DFT results

(110)-oriented 180° domain boundary in polar orthorhombic Hf0.75Zr0.25O2, space group Pca2_1, with the tetragonal pattern kept and the polar layers in register, cations ordered with one Zr in each 12-atom cell by r2SCAN+rVV10 (remark: not checked against measurements) => calculated band gap (of a single domain, on the supercell's k-mesh) 4.71 eV, calculated band gap (with the walls, on the supercell's k-mesh) 4.61 eV, VBM energy measured from the VBM of a single domain 0.11 eV, Ec − Ec(single domain) 0.01 eV
perovskite (SrHfO3)_8 containing 1 Hf-site Al and 1 O-site F, lowest arrangement found, stress-free, space group P1 by HSE06 on r2SCAN+rVV10 geometries (remark: not checked against measurements) => calculated band gap 5.65 eV
wurtzite AlN doped with 16.7% B on the cation sites, stress-free, one quasi-random Al40B8N48 cell, uniform polarization reversal through the layered hexagonal structure by HSE06 on r2SCAN+rVV10 geometries => calculated band gap (at the transition state) 4.39 eV
Pca2₁ Hf0.5Zr0.5O2 with 6.25% Ti on the cation sites, (001) film at -2% biaxial strain, one quasi-random Hf15Zr15Ti2O64 cell by HSE06 on r2SCAN+rVV10 geometries (remark: not checked against measurements) => calculated band gap (counting any defect levels) 4.74 eV
tetragonal (P42/nmc) Hf0.25Zr0.75O2 with Sc on 6.25% of the cation sites and compensating vacancies on 1.56% of the O sites, stress-free, one quasi-random Zr23Hf7Sc2O63 cell by GGA-PBEsol (remark: not checked against measurements) => calculated band gap (counting any defect levels) 3.99 eV
Ca-doped polar orthorhombic ZrO2 (Pca2₁) with Ca on 3.12% of cation sites and charge-compensating vacancies on 1.56% of O sites, (111) film at +3% biaxial strain, one quasi-random Zr31CaO63 cell, lowest unconstrained path found for polarization reversal in 32 formula units by HSE06 on r2SCAN+rVV10 geometries => calculated band gap (at the transition state) 5.24 eV
antipolar Pbca phase of Hf0.5Zr0.5O2 with Al substituted on 12.5% of the cation sites and 3.12% of the O sites vacant for charge compensation, stress-free, one quasi-random Hf14Zr14Al4O62 cell by r2SCAN+rVV10 (remark: not checked against measurements) => calculated band gap (counting any defect levels) 4.27 eV
wurtzite AlN doped with 16.7% Lu on the cation sites, (0001) film at +3% biaxial strain, one quasi-random Al40Lu8N48 cell, uniform polarization reversal through the layered hexagonal structure by HSE06 on r2SCAN+rVV10 geometries => calculated band gap (at the transition state) 3.42 eV
wurtzite GaN doped with 4.17% B on the cation sites, (0001) film at +3% biaxial strain, one quasi-random Ga46B2N48 cell by HSE06 on r2SCAN+rVV10 geometries (remark: this method missed its lab check) => calculated band gap (counting any defect levels) 2.98 eV
wurtzite ZnO, stress-free, space group P63mc by HSE06 on r2SCAN+rVV10 geometries (remark: not checked against measurements; the wurtzite cell's phonons weren't tested) => calculated band gap 2.57 eV
wurtzite AlN doped with 83.3% Ga on the cation sites, stress-free, one quasi-random Ga40Al8N48 cell, lowest unconstrained path found for polarization reversal in 48 formula units by HSE06 on r2SCAN+rVV10 geometries => calculated band gap (at the transition state) 3.40 eV
wurtzite Al0.67Sc0.33N doped with 8.33% In on the cation sites, stress-free, one quasi-random Al28Sc16In4N48 cell, uniform polarization reversal through the layered hexagonal structure by HSE06 on r2SCAN+rVV10 geometries => calculated band gap (at the transition state) 3.03 eV
anatase TiO2:Al,Li (1 Al replacing Ti, 1 interstitial Li, 16-formula-unit cell), lowest arrangement found, stress-free, space group C2 by DD-PBE0 on r2SCAN+rVV10 geometries (remark: not checked against measurements) => calculated band gap 3.56 eV
wurtzite GaN doped with 25% Er on the cation sites, stress-free, one quasi-random Ga36Er12N48 cell, lowest unconstrained path found for polarization reversal in 48 formula units by HSE06 on r2SCAN+rVV10 geometries (remark: 4f levels left out) => calculated band gap (at the transition state) 2.75 eV
antipolar Pbca phase of Hf0.5Zr0.5O2 with Al substituted on 6.25% of the cation sites and 1.56% of the O sites vacant for charge compensation, clamped to the polar phase's (001) plane at +2% biaxial strain, in its own lowest orientation, one quasi-random Hf15Zr15Al2O63 cell by HSE06 on r2SCAN+rVV10 geometries (remark: not checked against measurements) => calculated band gap (counting any defect levels) 5.28 eV
t-ZrO2:Sc (P42/nmc) with 6.25% Sc on the cation sublattice and 1.56% charge-compensating V_O on the O sublattice, clamped to the polar phase's (111) plane at +1% biaxial strain, in its own lowest orientation, one quasi-random Zr30Sc2O63 cell by HSE06 on r2SCAN+rVV10 geometries (remark: not checked against measurements) => calculated band gap (counting any defect levels) 5.56 eV